Pb3Te2Br2 (space group C2/m), +1.5% biaxial (001) strain at constant perpendicular cell length | GGA-PBEsol | median photon energy of the optical transitions 2.839 eV | strain energy per atom 2.379 meV/atom | average of the two in-plane principal stresses (tension taken as positive) 0.749 GPa
CsNaPo (space group P4/nmm) | WC | median photon energy of the optical transitions 3.990 eV
body-centered cubic silver orthophosphate, +2.25% biaxial (001) strain at constant perpendicular cell length | r²SCAN | median photon energy of the optical transitions 7.988 eV | strain energy per atom 7.150 meV/atom | average of the two in-plane principal stresses (tension taken as positive) 3.943 GPa
Ni2In-type calcium hydride (space group P63/mmc), relaxed from Cmcm | r²SCAN+D3(BJ) | median photon energy of the optical transitions 5.802 eV | energy relative to the P63/mmc phase 0.00 meV/atom
LaSO (space group Cmce) | GW (G₀W₀@HSE06) | median photon energy of the optical transitions 9.112 eV
NaF5 (space group I41/amd) | G0W0+BSE | median photon energy of the optical transitions 1.836 eV
β-silver gallium oxide, under biaxial strain of +1% in the (100) plane | GGA-PBEsol | median photon energy of the optical transitions 4.088 eV | strain energy per atom 1.226 meV/atom | average of the two in-plane principal stresses (tension taken as positive) 1.571 GPa
Sr3MoO6 (space group C2/m), external pressure of 20 GPa | r²SCAN | median photon energy of the optical transitions 8.466 eV
aluminum tetraoxycarbide (space group Cmc21), uniaxial strain ε = +1% along [100] | GGA-PBEsol | median photon energy of the optical transitions 8.748 eV | strain energy per atom 0.789 meV/atom | uniaxial stress (tension positive) 2.102 GPa
Sb2S3 (space group Fddd) | GGA-PBEsol | median photon energy of the optical transitions 1.778 eV
HgPbS (space group P3m1) | rev-vdW-DF2 | median photon energy of the optical transitions 2.713 eV
SnSeO5 (space group C2/c), external pressure of 1.5 GPa | r²SCAN | median photon energy of the optical transitions 9.486 eV
SrN6 (space group P21/m), uniaxial strain ε = +0.5% along [100] | GGA-PBEsol | median photon energy of the optical transitions 5.691 eV | strain energy per atom 0.023 meV/atom | uniaxial stress (tension positive) 0.331 GPa
HfSn2PtS8 (space group P3m1), +3.6% biaxial strain in the (0001) plane | rev-vdW-DF2 | median photon energy of the optical transitions 3.568 eV | strain energy per atom 26.64 meV/atom | average of the two in-plane principal stresses (tension taken as positive) 5.247 GPa
TeS2 (space group P41212) | SCAN | median photon energy of the optical transitions 3.099 eV
ordered Ba0.5Sr0.5O2 (space group C2/m), external pressure of 4 GPa | GGA-PBEsol | median photon energy of the optical transitions 9.604 eV